With DD-RSH-CAM, we obtain for a rhenium-on-aluminum substitution in yttrium aluminum nitride YAl3N4 (Cm, No. 8) (ordered compound, not a random alloy, Wyckoff site 2a, 4 × N at d_avg = 1.96 Å) (remark: a further charge may be stable) a highest thermodynamically stable charge state of 4 e. With rev-vdW-DF2, we obtain for AlH2(CH3) adsorbed on Al/Cu-terminated η2-CuAl(001) (axes b < c < a) a change in zero-point energy upon adsorption of 0.09 eV, a net Bader charge of the adsorbate of -0.54 e, a work-function difference between the surface with and without the adsorbate, one adsorbate per 1.23 nm² of 0.06 eV and an upper end of the adsorbate's harmonic vibrational spectrum of 3018 cm⁻¹. Calculations on the 108 O atoms in amorphous In-Ga-O with In:Ga = 1:5 (non-defective cell, melt-quench realization 6) with r2SCAN with semicore states (remark: such values missed their lab check; a learned potential made the glass) yield a site-averaged absolute value of C_Q for ¹⁷O (all O sites) of 5.25 MHz, a magnitude of the ¹⁷O quadrupole coupling constant C_Q averaged over the 6 atoms with 2 metal nearest neighbors of 5.12 MHz, a magnitude of the ¹⁷O quadrupole coupling constant C_Q averaged over the 94 atoms with 3 metal nearest neighbors of 5.41 MHz and a magnitude of the ¹⁷O quadrupole coupling constant C_Q averaged over the 8 atoms with 4 metal nearest neighbors of 3.38 MHz. With HSE06 on r2SCAN geometries, we obtain for a Ga atom (bonded to 4 O; 3.28 Å from the defect) at an O vacancy with one H 3.6 Å away (charge -1; as H on metal; the missing O was bonded to 2 Ga and 1 Zn; the metals nearest to the vacant site are Ga at 1.5 Å, Ga at 1.6 Å, Zn at 2.1 Å, Ga at 3.2 Å and Ga at 3.2 Å) in amorphous Ga-Zn-O with Ga:Zn = 2:1 (remark: such values missed their lab check; a learned potential made the glass; metals trap two of the electrons; includes a lasting rearrangement of the glass) a quadrupole interaction constant C_Q of the ⁷¹Ga nucleus of -9.3 MHz. With B3LYP-D4/C-PCM with 12 explicit outer waters, we obtain for [Co(C7H6N2)(OH)(H2O)3]+ in water (trigonal bipyramidal, quartet, ligand bound by 1 ring N, protonated at ring N; ligand, in any protonation state: benzimidazole) an average Co–N bond distance to the ligand ring of 2.038 angstrom, a mean Co–OH bond distance of 1.966 angstrom, an average Co–O_w bond distance of 2.156 angstrom, a number of H-bonds donated by the solute to the outer waters of 8 and a H-bond count with outer waters (solute as acceptor) of 5. With binary-encounter-Bethe (BEB) theory on Hartree-Fock orbitals with an ωB97M-V threshold, we obtain for gaseous ZrPh(OMe)3 (name: trimethoxo(phenyl)zirconium) (remark: not checked against measurements) a ⟨σ_ion v⟩ for Maxwellian electrons at kT_e = 2 eV of 9.6e-16 m³/s, a ⟨σ_ion v⟩ for Maxwellian electrons at kT_e = 3 eV of 6.6e-15 m³/s, a ⟨σ_ion v⟩ for Maxwellian electrons at kT_e = 5 eV of 3.9e-14 m³/s and a ⟨σ_ion v⟩ for Maxwellian electrons at kT_e = 10 eV of 2e-13 m³/s. Calculations on a C atom (in C12H33N4Zr; bonded to 3 H and C; one of 4 alike) of reacted Zr(NEtMe)4 (turned into C12H33N4Zr (with H from the slab, on Ga and O)) on amorphous InGaZnO4 with 6.9 OH groups/nm² (adsorbate coverage of 0.43 per nm²) with HSE06 ΔSCF on r2SCAN+rVV10 geometries (remark: its lab check passed, but had no case like this; one small patch, and a learned potential made the glass; the surface is metastable, as it has a lower form; other products may be lower) yield a C 1s BE (vs. E_vac of the adsorbate-free surface, one-point calibration to experiment) of 289.58 eV. Calculations on a complex of a silicon-on-carbon antisite and a chlorine-on-carbon substitution in 4H-CSi (4H polytype, charge +3, on the C site with 4 Si at 1.89 Å, atom: Si with 4 Si at 2.12 to 2.17 Å, part of the defect) with PBEsol ΔSCF on r2SCAN geometries (remark: such values missed their lab check; the frozen core may make Si's shifts 10 to 20% too large) yield a Si 2p core-level binding energy shift relative to the average over Si sites in the perfect crystal of -1.53 eV. Calculations on the reaction AsH3(g) → AsH2* + H* (dissociative adsorption; AsH2 goes to the Al atom and H to the N atom) at two top atoms that face each other across a trough (bare Al and bare N) on clean AlN(10-10) slab (cell area 1.23 nm²) with transition-state theory on rev-vdW-DF2//r2SCAN+rVV10 (remark: r2SCAN+rVV10 missed its lab check on barriers) yield a log10(k/s⁻¹) from the adsorbed state at 1100 °C of 12.3, a log10(k/s⁻¹) from the adsorbed state at 1350 °C of 12.4 and a log10(k/s⁻¹) from the adsorbed state at 1600 °C of 12.5. Calculations on a Cl atom (in Cl2Mo; bonded to Mo, and to 3 Ta of the surface) of reacted MoCl5 (split into Cl2Mo (on Ta) and 3 × Cl (on Ta)) on bare θ-TaN(0001), ending in Ta (adsorbate coverage of 1.12 per nm²) with r2SCAN ΔSCF on r2SCAN+rVV10 geometries (remark: not checked against measurements; the surface is metastable, as it has a lower form; other products may be lower) yield a Cl 2p3/2 binding energy shift relative to Cl bonded to H in gas-phase HCl (work function of the adsorbate-free surface added) of -1.58 eV, a Cl 2p3/2 BE shift, initial-state part (adsorbate-free surface WF added, reference: Cl bonded to H in gas-phase HCl) of 2.65 eV and a Cl 2p3/2 BE shift due to final-state effects, referenced to Cl bound to H in HCl vapor (WF of the adsorbate-free surface added to the BE) of -4.23 eV. With DFT-r2SCAN, we obtain for Sr on Hf's site next to Ta on Hf's site in monoclinic HfO2 (P21/c) (in its lowest form at each charge) (remark: not checked against measurements) a charge-state -1 relaxation volume, Fermi level pinned to the valence band edge of 10.2 Å^3, an Ω_rel for q = -1 with E_F at the conduction-band minimum of 9.3 Å^3, a change in formation energy per unit tensile biaxial strain in the (001) plane for charge state -1 with the Fermi level at the valence band maximum of -220 meV/% and a strain coefficient of the formation energy for uniaxial stress along [100], tension positive, charge state q = -1, E_F = VBM of -104 meV/%. With DFT-r2SCAN, we obtain for an O atom (bonded to 2 Ga and 1 Zn; 2.68 Å from the defect) at an O vacancy holding two H (charge 0; as two H on metals; the missing O was bonded to 3 Ga; nearest metals Ga at 1.7 Å, Ga at 1.9 Å, Ga at 2.3 Å, Ga at 3.3 Å and Ga at 3.4 Å) in amorphous Ga-Zn oxide (Ga:Zn = 5:1) (remark: such values missed their lab check; a learned potential made the glass) an oxygen-17 quadrupolar coupling C_Q of 5.52 MHz and a η (EFG) of 0.50. Calculations on Si3Ge (P-4m2) with Tl on 4.17% of the Si sites (1.5×10²¹ cm⁻³) (ordered alloy, periodic array of neutral dopants, site beside 2 Si and 2 Ge, at the undoped r2SCAN lattice, site symmetry mm2, no spin-orbit coupling) with LAK on r2SCAN geometries (remark: not checked against measurements; another form is close in energy, and other methods may prefer it; the band is ill-defined at some k-points; the Fermi level is uncertain) yield an ε_v − ε_F of 0.379 eV and an E_C − E_F of 1.017 eV. Calculations on a carbon-on-selenium substitution in S3SeZn4 (P-43m, No. 215) (ordered alloy) with DFT-r2SCAN yield a nearest-neighbour C–S distance, charge state +4 of 1.68 angstrom, a Δr(C) from the lattice site, q = +4 of 2.39 angstrom, a nearest-neighbour C–S distance, charge state +3 of 1.77 angstrom, a Δr(C) from the lattice site, q = +3 of 2.32 angstrom, a nearest-neighbour C–S distance, charge state +2 of 1.71 angstrom and a Δr(C) from the lattice site, q = +2 of 1.22 angstrom. With DFT-r2SCAN, we obtain for Fe on Mo's site in MoSi2 (I4/mmm) (remark: not checked against measurements; may not be converged with the cell's size) a solution energy of Fe relative to bulk Fe and bulk Mo of 1.74 eV. Calculations on an O atom (bonded to 2 Zn at 1.97 to 2.09 Å and 1 In at 2.18 Å; 3.8 Å from the defect's centre; 6.9 Å into the amorphous InGaZn4O7 from the interface) at N on O's site with added H (charge 0; 6.8 Å into the amorphous InGaZn4O7 from the interface) in a stack of amorphous Al2O3 on amorphous InGaZn4O7 with PBEsol ΔSCF on HSE06 geometries (remark: atoms' shifts narrowly missed their lab check; one small model of the interface; includes a wider rearrangement of the stack) yield an O 1s BE shift vs. the same atom without the defect of -0.04 eV, an O 1s ΔBE, initial-state part (with defect minus without, same atom) of 0.07 eV and a core-hole screening contribution to the O 1s shift with respect to the same atom in the absence of the defect of -0.11 eV. Calculations on an O atom (bonded to 1 Ga and 2 Zn; 2.36 Å from the defect) at interstitial H (charge -1; as a hydroxyl; nearest metals Zn at 2.4 Å, Zn at 2.4 Å, Zn at 2.6 Å, Zn at 2.7 Å and Zn at 3.2 Å) in amorphous Ga-Zn-O with Ga:Zn = 1:1 with HSE06 on r2SCAN geometries (remark: such values missed their lab check; a learned potential made the glass; metals trap two of the electrons; includes a lasting rearrangement of the glass) yield an oxygen-17 quadrupolar coupling C_Q of 4.78 MHz. Calculations on an iridium-on-gallium substitution in α-GaN (charge -1, spin 3/2, about C3v symmetry, nucleus: Ga with 4 N at 1.95 Å, 5.25 Å from the atom with the most spin) with DFT-HSE06 (remark: the isotropic part lacks core polarization) yield a ⁶⁹Ga principal hyperfine coupling constant (smallest in magnitude) of 6.15 MHz, a ⁶⁹Ga A-tensor eigenvalue of intermediate magnitude of 6.15 MHz and a largest-magnitude principal value of the ⁶⁹Ga hyperfine tensor of 7.51 MHz. Calculations on the gas-phase dissociative electron attachment e⁻ + Mo(CO)5(SMe2) → Mo(CO)4(SMe2)⁻ + CO with PBE0-D3(BJ)//ωB97X-D3(BJ) (remark: not checked against measurements) yield a minimum energy thermochemically required for the reaction at 0 K of 0.34 eV. With TASK, we obtain for V_Ga near the interface of SiO2 on the polar faces of Al0.25Ga0.75N (depth 5.8 Å into Al0.25Ga0.75N from interface 1 (metal-face Al0.25Ga0.75N(0001)/SiO2 interface), bonded to 4 N) (remark: one site in one model; the defect moves or rebonds away from this site; not converged with the cell's size; an unsure charge correction; a broken-symmetry spin state; the same calculation in HSE06 missed its lab check) an effective U for charge state +2 of -0.56 eV. With r2SCAN + T-matrix and Boltzmann transport, we obtain for a hafnium-on-gallium substitution in zinc-blende GaSb (F-43m, No. 216) (charge state +1, free-carrier scattering neglected, defect concentration 1 × 10²⁰ cm⁻³, T = 300 K, RTA) (remark: this method missed its lab check on dopants that give free carriers; the defect's scattering is probably a little low) a vibrational frequency below which modes carry 50% of the phonon heat flux of 1.0 THz and a MFP at the 50% point of the phonon thermal conductivity accumulation function of 180 nm. With DFT-PBEsol, we obtain for the band of the antisymmetric B-F stretch of F bonded to B (one mode per cell) at the reacting site before the step F* + BF2* → BF3 (earlier: BF3 dissociates at its bond to F) on bare Rh(111) (1.0 nm² cell) (remark: not checked against measurements) a per-cell infrared absorption intensity for light polarized normal to the surface of 12 km/mol. Calculations on vacancy-compensated Sc-doped Pca2₁ ZrO2, Sc on 12.5% of cation sites and vacancies on 3.12% of O sites ((111) film, in-plane biaxial strain 0%, a single quasi-random Zr28Sc4O62 configuration) with r2SCAN+rVV10 (remark: the polar phase is strongly distorted) yield a mean Born charge of scandium of 3.96 e, a mean Born charge of zirconium of 5.32 e and a mean Born charge of oxygen of -2.66 e. Calculations on hafnium diffusion by exchange with a vacancy in nickel silicide NiSi2 (Fm-3m, No. 225) (substitutional on the Ni site, paired with a Ni vacancy, chemical potentials limited by the elemental phases or spontaneous vacancy formation, competing compounds neglected) with optB86b-vdW on r2SCAN geometries (remark: the same calculation in r2SCAN missed its lab check; diffusion in real samples may be far faster) yield a Q with thermal equilibrium vacancies (Ni-rich limit) of 3.67 eV and a Q with thermal equilibrium vacancies (Si-rich limit) of 2.69 eV.